Computed values

aqueous-phase [Te(C2HO4)(OH)3(H2O)2] (octahedral, singlet, ligand bound by 1 carboxyl O, protonated at carboxyl O; ligand, in any protonation state: oxalate) was studied in B3LYP-D4/C-PCM with 12 explicit outer waters, where its mean length of the Te–O bonds to the ligand's carboxyl donors equals 2.599 Å, its d_avg(Te–OH) equals 1.970 Å, its Te–water bond distance (avg.) equals 2.668 Å, its total number of HBs donated to the outer solvating waters equals 5 and its count of accepted hydrogen bonds from outer-sphere water equals 4.